Computed values

| Formula | Symmetry | expt. | Theory | Remark | Result |
|---|---|---|---|---|---|
| YbHfO$_3$ | Pnma, No. 62 | - | r2SCAN meta-GGA | - | mean Bader charge on ytterbium atoms 1.67 e; mean Bader charge on hafnium atoms 2.62 e; mean Bader charge on oxygen atoms -1.43 e |
| CaPdAgGe$_2$ | I$\bar{4}$m2, No. 119 | - | r2SCAN meta-GGA | - | worst-axis ρ$_{0λ}$ 15.2 ×10⁻¹⁶ Ω m² |
| CaPbCr$_2$O$_8$ | P$\bar{3}$m1, No. 164 | - | r²SCAN shifted to the HSE06 gap | - | direct optical absorption onset E$_{onset}$ at 1 μm⁻¹ 3.86 eV; calculated optical absorption onset relative to E$_g$ 0.29 eV; direct optical absorption onset E$_{onset}$ at 10 μm⁻¹ 4.02 eV; direct-transition absorption coefficient α(589 nm) 0.00 per μm; ideal solar conversion efficiency of a 0.5 micron thick PV cell without phonon-assisted absorption 0.1 % |
| TGG (Tb$_3$Ga$_5$O$_{12}$) | - | refractive index 1.967 (single crystal, at 830 nm, 300 K) | r²SCAN shifted to the HSE06 gap | 4f levels left out | zero-frequency electronic refractive index 1.90; clamped-ion dielectric permittivity ε(∞) 3.61; refractive index at 589 nm 1.93; Abbe value 49; direct optical absorption onset E$_{onset}$ at 1 μm⁻¹ 5.26 eV; calculated optical absorption onset relative to E$_g$ 0.00 eV |